DFT results

When La2O6ScY (#187) (-3% uniaxial deformation along [0001]) is calculated with PBEsol, the average volume per atom is 19.0 Å³ per atom. When ordered Ba0.5Sr0.5Si2 (#191) is calculated with r2SCAN, the average volume per atom is 23.8 Å³ per atom. When BaCuSb (#194) (+1.5% (10-10) biaxial strain) is calculated with r2SCAN, the average volume per atom is 30.0 Å³ per atom. When ordered MgSe0.5S0.5 (#115) is calculated with HSE06, the average volume per atom is 24.4 Å³ per atom. We ran r²SCAN+D3(BJ) on ruthenium tetraoxide (#15) (-2% (001) biaxial strain) and found that its average volume per atom is 14.1 Å³ per atom. We ran PBEsol+D3(BJ) on Mg2HgZnS4 (Cm) (-1.5% biaxial strain in the (010) plane) and found that its average volume per atom is 21.4 Å³ per atom. When Ba2NiAg3Si2 (P3m1) (at 2 GPa) is calculated with HSEsol+SOC, the average volume per atom is 22.5 Å³ per atom. When PuSi3 (#123) is calculated with r2SCAN, the average volume per atom is 16.3 Å³ per atom. We ran r²SCAN+rVV10 on Al5CoNbRu5 (#119) (external pressure of 3 GPa) and found that its average volume per atom is 13.2 Å³ per atom. When In4NSb3 (#23) is calculated with PET-OMat-S (machine-learned potential), the average volume per atom is 25.0 Å³ per atom. When AgCuIr4 (#38) (+2.4% uniaxial deformation along [010]) is calculated with HSE06, the average volume per atom is 14.4 Å³ per atom. We ran PBEsol on Al2NO (R-3m) and found that its average volume per atom is 9.5 Å³ per atom. We ran HSE06 on Co2Ni2PdPt5 (#10) (-2% uniaxial deformation along [100]) and found that its average volume per atom is 14.1 Å³ per atom. We ran rev-vdW-DF2 on C2H6N4Se2 (P21/c) (at 4.5 GPa) (remark: doubtful: it relaxed to a cell whose proportions differ from the given one's by over 8%) and found that its average volume per atom is 9.6 Å³ per atom. We ran PBEsol on Nb3O10V (#1) (-0.8% (001) biaxial strain) and found that its average volume per atom is 11.4 Å³ per atom. We ran MACE-MPA-0 (machine-learned potential) on N4Sc3Ti (#13) and found that its average volume per atom is 10.9 Å³ per atom.